DFT results

clean Mo(110) surface, reaction Ru(EtCp)(dmpd) → Ru(dmpd)* + EtCp* (Ru(EtCp)(dmpd) = (2,4-dimethylpentadienyl)(ethylcyclopentadienyl)ruthenium), cell footprint 1.12 nm², gas pressure set to 10 Pa / transition-state theory on optB88-vdW//r²SCAN+rVV10 (remark: r2SCAN+rVV10 missed its lab check on sticking probabilities; a higher saddle may lie on the way; crowded by its periodic images; the adsorbed molecule has a nearly broken bond; with estimated vibrations) / base-10 logarithm of the unimolecular rate constant from the adsorbed state in s⁻¹ at 250 °C -4.0
pristine (100) surface of TiN, reaction Ru(tmm)(CO)3 → Ru(tmm)(CO)2* + CO* (Ru(tmm)(CO)3 = tricarbonyl(trimethylenemethane)ruthenium) at a full inhibitor layer of 1,3-diisopropylimidazol-2-ylidene (bound by IiPr → C9H15N2* + ½ H2; 1.7 per nm²), in-plane cell area 1.78 nm² / optB88-vdW//r²SCAN+rVV10 (remark: not checked against measurements; from a constrained structure, not a true saddle; its electronic state is in doubt) / ΔE‡ (from the adsorbed state) 1.04 eV
chlorinated monoclinic HfO2(-111), with 2.3 terminal Cl and 6.9 bridging Cl per nm², reaction Cl* + Hf(NEtMe)4 → NEtMe* + HfCl(NEtMe)3 (Hf(NEtMe)4 = tetrakis(ethylmethylamido)hafnium), 1.31 nm² cell, gas at 10 Pa / transition-state theory on optB88-vdW//r²SCAN+rVV10 (remark: r2SCAN+rVV10 missed its lab check on sticking probabilities; includes the strain of a crowded layer) / Arrhenius activation energy referenced to the adsorbed state at 250 °C 1.52 eV / base-10 logarithm of the unimolecular rate constant from the adsorbed state in s⁻¹ at 250 °C -5.1 / log10 kr (reverse reaction, kr in s⁻¹) at 250 °C -4.0 / log10 of the reaction probability per impingement at T = 250 °C -15.2
Ru(0001), with a quarter layer of O in hcp hollows (2×2), reaction Ru(EtCp)2 → C14H17Ru* + H* (by C-H scission, with the H going to the surface's O; Ru(EtCp)2 = bis(ethylcyclopentadienyl)ruthenium) at a full inhibitor layer of aniline (bound by aniline → C6H6N* + ½ H2; 4.0 per nm²), less one molecule per cell,, 1.76 nm² cell, gas at 10 Pa / transition-state theory on rev-vdW-DF2//r²SCAN+rVV10 (remark: not checked against measurements; an unconfirmed saddle; the product can fall back, so it assumes a further step that takes 1 s; with estimated vibrations) / log₁₀ of the net reaction rate per surface site (s⁻¹) at 150 °C, side reactions ignored -16.6 / log₁₀ of the net reaction rate per surface site (s⁻¹) at 250 °C, side reactions ignored -16.1 / log₁₀ of the net reaction rate per surface site (s⁻¹) at 350 °C, side reactions ignored -15.8
SiOCH model surface of methylated a-SiO2 (2.8 Si-CH3/nm², 1.4 OH/nm²), reaction O-H* + AlHMe2 → O-AlHMe* + CH4 (AlHMe2 = hydridodimethylaluminium) at a full inhibitor layer of (dimethylamino)trimethylsilane (bound by SiMe3(NMe2) + H* → SiC3H9* + C2H7N; 0.7 per nm²), in-plane cell area 1.45 nm² / r²SCAN+rVV10 (remark: one patch of a glass that a learned potential made; the slab may have a lower form) / transition-state Bader charge of the reacting O atom -1.58 e / transition-state Bader charge of the reacting H atom 0.52 e / transition-state Bader charge of the reacting Al atom 2.39 e / transition-state Bader charge of the reacting C atom -0.69 e
clean Cu(111) surface, reaction Co(CO)3(NO) → Co(CO)3* + NO* at a full inhibitor layer of aniline (bound by aniline → C6H6N* + ½ H2; 5.4 per nm²), cell footprint 1.48 nm², gas pressure set to 10 Pa / transition-state theory on rev-vdW-DF2//r²SCAN+rVV10 (remark: not checked against measurements; a structure isn't fully relaxed; a surface atom is drawn up, over an unknown barrier; from a constrained structure, not a true saddle; with estimated vibrations) / base-10 logarithm of the unimolecular rate constant from the adsorbed state in s⁻¹ at 250 °C -40.9
clean W(110) surface, reaction Mo(PhEt)2 → C16H19Mo* + H* (by C-H scission; Mo(PhEt)2 = bis(ethylbenzene)molybdenum) at a full inhibitor layer of butanethiol (bound by BuSH → C4H9S* + ½ H2; 6.1 per nm²), less one molecule per cell,, cell footprint 1.48 nm², gas pressure set to 10 Pa / transition-state theory on optB88-vdW//r²SCAN+rVV10 (remark: not checked against measurements; an unconfirmed saddle; the reference layer relaxed to a lower form; with estimated vibrations) / Arrhenius activation energy referenced to the adsorbed state at 250 °C 1.42 eV / base-10 logarithm of the unimolecular rate constant from the adsorbed state in s⁻¹ at 250 °C -2.0 / log10 kr (reverse reaction, kr in s⁻¹) at 250 °C 10.6
amorphous WO3, OH coverage 4.1 nm⁻² (native WOx model), reaction O-[C6H11]* + HfCl4 → O-HfCl3* + [C6H11]Cl at a full inhibitor layer of 3-hexyne (bound by hexyne + H* → C6H11*; 2.7 per nm²), in-plane cell area 1.46 nm² / rev-vdW-DF2//r²SCAN+rVV10 (remark: not checked against measurements; one patch of a glass that a learned potential made) / energy of the adsorbed products relative to the separated reactants 0.25 eV